Simulation summary

r²SCAN run on Pt₃Si₂ (101) surface (space group P2₁/m) finished: work function = 5.31 eV
r2SCAN+rVV10 run on In₂AlAsSe₃ (space group P222₁) finished: volume = 27.4 Å³ per atom
HSE06 with spin-orbit coupling where it matters, at 300 K run on MgSi₅C₅ (space group P3m1) finished: density-of-states mass of the holes in HSE06 = 2.19 mₑ
r2SCAN+U run on AlTiB₂O₆ (space group C2/c) finished: free path beyond which half of the heat is carried at 300 K by the Boltzmann equation in r2SCAN+U = 62.9 nm, share of the heat-carrying phonons' scattering that is by four-phonon collisions at 300 K by the Boltzmann equation in r2SCAN+U = 3.2 %, ratio of the lattice thermal conductivity to the linear expansion at 300 K in r2SCAN+U = 2.55 MW/m
r2SCAN+rVV10 run on Zn₄As₈O₇ (space group P3) finished: density = 4.36 g/cm³, energy above competing phases = 114 meV/atom, cohesive energy = 3.64 eV/atom
HSE06 run on BePt2S3 (space group I-4m2) finished: formation energy = -0.80 eV per atom
HSEsol run on BaHfN₂ (space group P4/nmm) finished: formation energy = -1.50 eV per atom
r²SCAN run on CsSnBi (010) surface (space group C222₁) finished: ionization potential = 3.30 eV
a photodiode's simulation (drift-diffusion, with HSE06's gap and AMSET on r2SCAN's bands) run on CaAs2O6 (space group P-31m), wavelength: 200, thickness: 2000, diameter: 80, bias: 5, gap: HSE06, bands: semilocal finished: photodiode bandwidth = 4.97 GHz, quantum efficiency at 200 nm = 100 %, bandwidth-efficiency product = 4.97 GHz, saturation current density = 515.9 A/cm²
HSE06 run on BaLaY3Si3O13 (space group P-3) finished: lattice thermal conductivity along a at 300 K by the Boltzmann equation in HSE06 = 1.64 W/(m K), lattice thermal conductivity along b at 300 K by the Boltzmann equation in HSE06 = 1.64 W/(m K), lattice thermal conductivity along c at 300 K by the Boltzmann equation in HSE06 = 1.58 W/(m K), free path beyond which half of the heat is carried at 300 K by the Boltzmann equation in HSE06 = 17.6 nm, mean lattice thermal conductivity with one isotope of each element at 300 K by the Boltzmann equation in HSE06 = 1.63 W/(m K), share of the heat-carrying phonons' scattering that is by four-phonon collisions at 300 K by the Boltzmann equation in HSE06 = 10.7 %
r²SCAN run on KInSb₃P (space group Pnma), temperature: 300 finished: lattice thermal conductivity along c at 300 K by the Boltzmann equation in r2SCAN = 0.79 W/(m K)
r²SCAN run on MgCu₂Ge (space group Pnma) finished: plasma energy in r2SCAN = 3.34 eV, resistivity at 300 K of a square wire 8 nm wide in r2SCAN = 46.6 μΩ cm, phonon-limited resistivity at 77 K by Ziman's formula in r2SCAN = 7.02 μΩ cm, Drude lifetime of the electrons at 300 K in r2SCAN = 12.3 fs, rise of the phonon-limited resistivity with temperature at 300 K in r2SCAN = 0.351 % per K, ratio of the highest to the lowest resistivity by direction = 1.84
r²SCAN run on Ta₂ReMn (space group Fm3̄m) finished: shear modulus = 136 GPa, Young's modulus = 349 GPa
r²SCAN run on KSbO(OH)4 (space group P4/m) finished: formation energy = -1.32 eV per atom
r²SCAN run on Mg2RhPdIn2 (space group P-4m2), (100) surface finished: surface energy = 0.99 J/m²
HSE06 run on HgBe₄TeSe₃ (space group P3m1) finished: theoretical band gap = 0.00 eV